TaMo₃Se₇Te [P3m1], at a pressure of 4.5 GPa / rVV10 / volume: 20.7 Å³/atom
MgHfPtZn [F-43m] / LDA / volume: 16.2 Å³/atom
PtPd₂Tl [C2/m] / r²SCAN / volume: 16.6 Å³/atom
Cd₃SSe₂ [I-4m2] / Stillinger-Weber (force field) / volume: 26.7 Å³/atom
GaAl₂P₃ [P3m1], +2% strain applied along the [0001] axis / rSCAN / volume: 20.8 Å³/atom
MgZn₅O₆ [P-3m1], at a pressure of 12 GPa / rigid-ion Morse (force field) / volume: 8.6 Å³/atom
ordered Mg₀.₂Cd₀.₂Hg₀.₆S [R3m] / r²SCAN / volume: 25.2 Å³/atom
Mn₂CoAl [F-43m], -1% strain applied along the [001] axis / PBEsol (remark: doubtful) / volume: 11.2 Å³/atom
WMoO6 [R3m], +1% uniaxial strain along [0001] / mBEEF / volume: 14.2 Å³/atom
PtNi [R-3m], biaxial ε_∥ = +1%, (11-20) plane / r²SCAN / volume: 13.6 Å³/atom
SrPt₂ZnCd [I-4m2] / PET-OMAD-S (machine-learned potential) / volume: 20.7 Å³/atom
MgHg2Zn3S6 [P3m1], at 1.5 GPa / HSE06 / volume: 21.9 Å³/atom
Mg2Cd3S5 [R-3m], +2% biaxial strain in the (10-10) plane / PET-OMAD-S+D3(BJ) (machine-learned potential) / volume: 18.6 Å³/atom
AgCu4Sn [F-43m] / MACE-MPA-0 (machine-learned potential) / volume: 14.8 Å³/atom
LaPt [P6₃/mmc] / MS-PBEl / volume: 26.2 Å³/atom
NbMo₅PtAg [Pmm2] / r²SCAN / volume: 15.9 Å³/atom